Calculated properties

Calculations on Mg₂PbSnS₄ in No. 10 with M06-SX yield a calculated band gap of 1.21 eV.
With PBEsol+DMFT, we obtain for CrCo₃ in No. 139 a largest lasting moment of a d shell in the paramagnet of 0.476 μB, a largest instantaneous moment of a d shell of 2.066 μB and a mass enhancement of the quasiparticles of 1.644.
With LDA, we obtain for FeS6F2 in P-1 (spins ferromagnetic) a net moment of 0.44 μB/atom.
Calculations on BaHg₂P₂ in No. 164 with r²SCAN yield an energy of formation of -0.47 eV/atom.
With SCC-DFTB+LJ (tight binding), we obtain for C₄H₆ in No. 12 (under biaxial strain of -1.5% in the (001) plane) a hole mass (harmonic mean over directions) of 2.005 m_e.
With HSE06, we obtain for Hf₃ZnO in No. 63 (cell parameters taken from Hf₃NiO) a density of states within about 0.2 eV of the Fermi level of 0.364 states/eV per atom.
With PBEsol, we obtain for LiCd₂InSe₄ in No. 121 an elastic constant C13 of 35.97 GPa, an elastic constant C33 of 53.62 GPa, an elastic constant C44 of 20.90 GPa, a Poisson's ratio (Hill average) of 0.345, a longitudinal speed of sound in a polycrystal of 3.425 km/s and a transverse speed of sound in a polycrystal of 1.665 km/s.
With CAM-B3LYP, we obtain for SnGeSe4 in C2/m (remark: doubtful) a calculated smallest direct gap of 3.132 eV and a median energy of the optical transitions of 7.698 eV.
Calculations on B2 cobalt monosilicide (+1.6% strain along [001], no Poisson relaxation) with PBEsol yield a net moment of 0.25 μB/atom.
Calculations on Sc₅Sb₄S in No. 71 with r²SCAN yield a volume of 24.0 Å³/atom.
With vdW-DF-C09, we obtain for CaPdP in P63/mmc (-1% biaxial strain in the (10-10) plane) a density of states within about 0.2 eV of the Fermi level of 0.627 states/eV per atom.
With HSE06, we obtain for AgBC4N4 in P-43m (at 3 GPa) a volume of 18.0 Å³/atom.